Calculated properties

crystal	space group	case	functional	remark	result
gas-phase ion-pair formation e⁻ + Ga(SiMe3)Cl2 → GaCl2⁻ + SiMe3⁺ + e⁻	-	-	ωB97M-V//ωB97X-D3(BJ)	not checked against measurements	thermochemical threshold at 0 K 6.12 eV
hydroxylated m-ZrO2(-111) with 4.5 bridging OH/nm²	-	band of the bend of OH bonded to two Zr (the lower in wavenumber of 2 such; one mode per cell) at the reacting site before the step O-H* + MoO2Cl2 → O-MoO2Cl* + HCl, computational cell 1.3 nm² in area	rev-vdW-DF2	not checked against measurements	IR intensity per cell with the field normal to the surface 37 km/mol
amorphous InGaO_x (In/Ga = 1/1)	-	In atom (with a share of the trapped electrons; neighbours O at 2.14, 2.17, 2.20 and 2.32 Å; nearest metal In at 3.04 Å; 5.16 Å from the defect) at interstitial H (charge -1; as a hydroxyl; nearest metals In at 2.4 Å, Ga at 2.5 Å, In at 2.5 Å, In at 2.7 Å and Ga at 3.0 Å)	r2SCAN	such values missed their lab check, which had only other elements; a learned potential made the glass; metals trap two of the electrons, and in HSE06 such forms are almost never as stable as charge +1; includes a lasting rearrangement of the glass	quadrupole coupling constant C_Q of ¹¹⁵In 340 MHz; EFG asymmetry parameter η 0.16
CH3CCH(ads) → CH2CCH(ads) + H(ads) on the Mo(110) surface	-	-	optB88-vdW//rev-vdW-DF2	not checked against measurements	reaction energy with each species adsorbed separately 0.16 eV
Rh_1 on Ni(111)	-	-	transition-state theory on r2SCAN+rVV10 with RPBE's prefactor	this method missed its lab check on barriers; only a scale, as the barrier is under 3 kT	hopping rate per path in the easiest direction at 25 °C 2.6e+11 s⁻¹; hopping rate per path in the easiest direction at 100 °C 3.9e+11 s⁻¹; hopping rate per path in the easiest direction at 250 °C 6.1e+11 s⁻¹; hopping rate per path in the easiest direction at 400 °C 7.8e+11 s⁻¹
a-InGaZnO4	-	reaction Zn-O + H2O → Zn-OH + H-O of one molecule with one Zn-O bond, one site picked for a low TS, d(Zn–O) = 2.05 Å, CN(attacked Zn) = 4 O, CN(leaving O) = 2 Ga + 2 Zn, angles to the bond at O = 99°, 113°, 126°	PBE0-D3(BJ) on r2SCAN+rVV10 geometries	the same calculation in r2SCAN+rVV10 missed its lab check on reaction energies; a learned potential made the glass; other bonds change too; the search is unsure in glasses with a metal	energy of the product minus that of the free molecule plus the empty glass -0.24 eV
gas-phase conversion of Zn(CH3)2 to Zn(CH3)Cl via protonolysis by HCl with release of CH4	-	-	PW6B95-D3(BJ)//ωB97X-D3(BJ)	-	Δ_rH(298 K) -162.3 kJ/mol
α-Si3N4	P31c	point defect As_i	r2SCAN with HSE06 band edges	a lower state may be missing; the host's gap may be too narrow	(2+/+) double donor level above the valence band 2.14 eV; (2+/+) double donor level below the conduction band 3.99 eV; (+/0) donor level above the valence band 2.75 eV; (+/0) donor level below the conduction band 3.38 eV; (0/-) acceptor level above the valence band 3.54 eV; (0/-) acceptor level below the conduction band 2.59 eV
H-capped silicon (100)-(2×1) surface, one H on each atom of the dimers	-	reaction Si-H* + MoCp2H2 → Si-MoH2(C5H5)* + CpH (MoCp2H2 = bis(cyclopentadienyl)dihydridomolybdenum), 1.18 nm² of surface per supercell	optB88-vdW//r2SCAN+rVV10	not checked against measurements	energy change of reaction from isolated reactants to adsorbed products 0.48 eV; E(separated products) − E(separated reactants) 1.77 eV; reaction energy between isolated reactants and isolated products, surface annealed 0.74 eV; gaseous product desorption energy 1.29 eV
the gas-phase dissociative electron attachment e⁻ + BHBr → BBr + H⁻	-	-	ωB97M-V//ωB97X-D3(BJ)	not checked against measurements	thermochemical threshold at 0 K 1.92 eV
the reaction CH3CH* → CH2CH* + H* on Si-terminated C54-TiSi2(111)	-	-	RPBE//rev-vdW-DF2	not checked against measurements	reaction energy with each species adsorbed separately 0.16 eV
sinoite (Si2N2O)	-	point defect Zn_Si, charge -2, atom: O with 1 Si at 1.56 Å and 1 Zn at 1.88 Å, 1.9 Å from the defect	PBEsol ΔSCF on r2SCAN geometries	such values missed their lab check	ΔE_B(O 1s) relative to the perfect crystal -3.33 eV
Pt3In7	Im-3m	after r2SCAN structural relaxation	HSE06 + Boltzmann transport with a constant mean free path	the same calculation in r2SCAN missed its lab check; the mean Hall coefficient's sign depends on the scattering that is assumed	weak-field ordinary Hall coefficient at 295 K 2.45 ×10⁻¹⁰ m³/C
SiH3CH3 on the mixed silicon/titanium-terminated Ti5Si3 (0001) surface	-	-	detailed balance with unit sticking on r2SCAN+rVV10//rev-vdW-DF2	the same calculation in rev-vdW-DF2 missed its lab check on binding energies; run without spin, with rev-vdW-DF2's change with spin added; the program warned about an electronic state	log10 of the desorption rate constant in s⁻¹ at 200 °C -10.9; log10 of the desorption rate constant in s⁻¹ at 300 °C -6.0; log10 of the desorption rate constant in s⁻¹ at 400 °C -2.6
amorphous In-Ga-Zn oxide (In:Ga:Zn = 2:1:1)	-	In atom (with a share of the trapped electrons; neighbours O at 2.11, 2.18, 2.20, 2.26 and 2.26 Å; nearest metal In at 2.87 Å; 1.86 Å from the defect) at an O vacancy (charge 0; the missing O was bonded to 3 In; nearest metals In at 1.7 Å, In at 1.9 Å, In at 2.3 Å, In at 3.1 Å and Ga at 3.3 Å)	HSE06 on r2SCAN geometries	such values missed their lab check, which had only other elements; a learned potential made the glass	quadrupole coupling constant C_Q of ¹¹⁵In -185 MHz; EFG asymmetry parameter η 0.52
GaP	F-43m	Sn substituting for P at the (111) coherent twin boundary, rotation twin, q = -1	PBEsol on rescaled r2SCAN geometries (VASP)	not checked against measurements; uncertain by about 0.005 eV from the potential step across the fault	dopant segregation energy at the site closest to the fault plane, taken from the side of the polar fault with the lower dopant energy, negative values meaning segregation is favored -0.025 eV
Nb2B3	Cmcm	(101)-oriented single crystal, current in the (101) plane at 90° to [10-1], completely diffuse boundary scattering at the surfaces	r2SCAN + a Boltzmann size-effect model	not checked against measurements; its bulk resistivity comes from a calculation that missed its lab check	line resistivity at 295 K (5 nm CD, aspect ratio 1) 46.9 micro-ohm cm; line resistivity at 295 K (10 nm CD, aspect ratio 1) 31.5 micro-ohm cm; line resistivity at 295 K (20 nm CD, aspect ratio 1) 23.7 micro-ohm cm
gas-phase dissociation MoCp(OH)2 → Mo(OH)2 + Cp	-	-	PBE0-D3(BJ)//ωB97X-D3(BJ)	not checked against measurements; a ground state's spin is unsure	bond dissociation energy at 0 K 3.37 eV
gaseous B(SH)3	-	-	PBE0-D3(BJ)	-	B-L bond length (L bound through S) 1.801 angstrom; IAO charge on the central B -0.16 e; QTAIM atomic charge q(B) at the central atom 1.74 e
gaseous ZrCl(OMe)2	-	name: chlorodimethoxozirconium	ωB97X-D3(BJ)	-	zirconium–chlorine distance 2.383 angstrom; central atom–ligand distance d(Zr–O) 1.911 angstrom; Cl–Zr–O interatomic angle 121 degrees; O-Zr-O bond angle 119 degrees
monoclinic HfO2	P21/c	point defect S_O, charge -1, spin 1/2, on the O site with 3 Hf at a mean 2.08 Å, about C1 symmetry, nucleus: Hf with 7 O at 2.06 to 2.27 Å, 3.13 Å from the atom with the most spin	HSE06	hardly checked against measurements for such a metal; the orbital term is left out, and may be large; the isotropic part lacks core polarization	Hf-177 isotropic HFCC -22.4 MHz; axial hyperfine constant b of hafnium-177 with A∥ = a + 2b 6.01 MHz
amorphous In-Ga-Zn oxide (In:Ga:Zn = 5:1:3)	-	O atom (bonded to 4 In; 2.29 Å from the defect) at interstitial H (charge -1; as H on metal; nearest metals In at 1.9 Å, In at 1.9 Å, In at 2.5 Å, In at 2.8 Å and Zn at 3.3 Å)	HSE06 on r2SCAN geometries	such values missed their lab check; a learned potential made the glass; usually not the lowest form at this charge; the sign means little, as η is near 1	¹⁷O quadrupolar coupling constant C_Q 3.55 MHz
dissociative attachment process e + SiCl3 → Cl + SiCl2⁻ in the gas phase	-	-	r2SCAN-D4//ωB97X-D3(BJ)	not checked against measurements	thermochemical threshold at 0 K 1.79 eV
amorphous Al2O3 bearing 7.2 fluorine atoms per square nanometer	-	surface Al atom (bonded to 4 O and F; 6.3 Å below the adsorbate-free surface's top heavy atom) beside reacted AlMe3 (split into C2H6Al (on F) and CH3 (on Al)), coverage 0.90 × 10¹⁴ cm⁻²	PBEsol ΔSCF on r2SCAN+rVV10 geometries	its lab check passed, but had no case like this; one small patch, and a learned potential made the glass; the surface is metastable, as it has a lower form; other products may be lower	aluminum 2p3/2 core-electron binding energy shift (ΔCEBE) from the same level in the substrate -0.44 eV